Simulation summary

* TiRh4Al5 (P4/mmm), neutral Ti vacancy, 40-atom cell: DFT (r2SCAN) density of states within about 0.4 eV of the Fermi level 0.368 states/eV per atom
* Hf2NbC3 (No. 164), Ti on the Hf site, sublattice concentration 1/8: DFT (PBEsol) density of states within about 0.4 eV of the Fermi level 0.256 states/eV per atom